Calculated properties

Q: What does HISS+SOC give for a slab cut parallel to the (010) plane of thallium selenide Tl2Se5 (about 12 Å thick, with S for the outermost Se)?
A: The ionization potential is 5.34 eV.

Q: What does HSE12 give for ordered Hg0.5Zn0.5S0.25Te0.75 (0 1 0) (Cm) (10.8 Å film)?
A: The theoretical lowest direct bandgap is 1.927 eV.